Crystal & Space group & System & Functional & Remark & Result \\
\hline
rutile GeO$_{2}$ & - & As incorporated on the Ge sublattice, charge 0, spin 1/2, about D2h symmetry, nucleus: Ge with 6 O at 1.88 to 1.91 Å, 3.45 Å from the atom with the most spin, mean of 4 alike & HSE06 & this charge is never the stable one & C$_{Q}$(⁷³Ge) 16.8 MHz; asymmetry parameter of the electric-field-gradient (EFG) tensor 0.55; local spin population from Voronoi analysis 0.005 electrons; spin-up minus spin-down s occupation in the atom's PAW sphere 0.004 electrons; local p-channel spin population (PAW-sphere projection) 0.001 electrons; d-orbital spin population in the atom's PAW sphere 0.001 electrons \\
wurtzite AlN & P6$_{3}$mc, No. 186 & complex formed by C incorporated on the N sublattice and Ge incorporated on the Al sublattice, charge +1, spin 1/2, about Cs symmetry, nucleus: Ge with 3 N at 1.88 to 1.89 Å and 1 C at 1.89 Å, part of the defect, 1.89 Å from the atom with the most spin & r2SCAN on HSE06 geometries & - & C$_{Q}$(⁷³Ge) 38.9 MHz; local spin population from Voronoi analysis -0.003 electrons \\